the gas-phase reaction In(NMe2)3 + H2S → In(NMe2)2(SH) + HNMe2 / transition-state theory on CCSD(T)//ωB97M-V (remark: not checked against measurements; the reactants first form a complex; the barrier from the reactants' complex may be much higher) / base-10 logarithm of the per-molecule reaction rate in s⁻¹ at 200 °C and p(co-reactant) = 100 Pa 4.9 / base-10 logarithm of the per-molecule reaction rate in s⁻¹ at 300 °C and p(co-reactant) = 100 Pa 4.4 / base-10 logarithm of the per-molecule reaction rate in s⁻¹ at 400 °C and p(co-reactant) = 100 Pa 4.1
gas-phase dissociative electron attachment e⁻ + BMe2(NHtBu) → BMe(NHtBu) + CH3⁻ / B2GP-PLYP-D3(BJ)//ωB97X-D3(BJ) (remark: not checked against measurements) / thermodynamic threshold energy at 0 K 4.25 eV